DFT results

We ran r2SCAN+U on ZnFeCrO4 [Imma] and found that its ratio of bulk modulus to shear modulus is 2.50, its longitudinal elastic wave velocity (v_l) is 7.41 km s⁻¹, its shear sound velocity is 3.79 km s⁻¹, its mean sound velocity v_m is 4.24 km s⁻¹, its Debye temperature T_D is 576 K and its minimum lattice thermal conductivity is 1.7 W/(m K).

We ran DFT-r2SCAN on Ru2ZrGe [Fm-3m, no. 225] and found that its formation energy relative to the convex hull is 0.0 meV/atom, its cohesive energy E_c is 6.20 eV/atom and its density is 9.98 g/cm^3.

We ran DFT-r2SCAN on CsLiHfS3 [Cmcm, no. 63] and found that its mean atomic volume is 24.3 Å^3/atom.

We ran DFT-r2SCAN on Ni2PtCu [Cmmm, no. 65] and found that its imaginary part of the dielectric constant due to interband transitions at 0.5 eV is 104, its imaginary part of the dielectric constant due to interband transitions at 0.75 eV is 49, its imaginary part of the dielectric constant due to interband transitions at 1 eV is 39, its imaginary part of the dielectric constant due to interband transitions at 1.25 eV is 30, its imaginary part of the dielectric constant due to interband transitions at 1.5 eV is 25 and its imaginary part of the dielectric constant due to interband transitions at 2 eV is 18.

When CaMg14Zr [P-6m2, no. 187] is calculated with DFT-r2SCAN, the smallest magnesium–magnesium separation d_min is 3.11 Å, the Mg–Zr nearest-neighbor distance is 3.12 Å and the Ca–Mg nearest-neighbor distance is 3.25 Å.

When CaRu2B2 [I4/mmm, no. 139] is calculated with DFT-r2SCAN, the 4d-projected electron count per Ru site in the occupied bands is 7.4, the normalized first moment of the occupied Ru 4d projected density of states about E_F is -2.81 eV, the 2p-projected electron count per B site in the occupied bands is 2.3 and the normalized first moment of the occupied B 2p projected density of states about E_F is -3.47 eV.

We ran r2SCAN+U on Mg4W2O9 [C2/c, no. 15] and found that its average spin moment per W atom including induced moments is 1 Bohr magnetons.

We ran DFT-r2SCAN on CaAgP [P-62m, no. 189] and found that its ratio of bulk modulus to shear modulus is 1.63, its longitudinal elastic wave velocity (v_l) is 5.17 km s⁻¹, its shear sound velocity is 3.00 km s⁻¹, its mean sound velocity v_m is 3.33 km s⁻¹, its Debye temperature T_D is 366 K and its minimum lattice thermal conductivity is 0.85 W/(m K).